Simulation summary

When the rhombohedral germanium(II) telluride (11-20) surface (12.5 Å thick film) is calculated with HSE06@PBE, the ionization energy is 4.8 eV.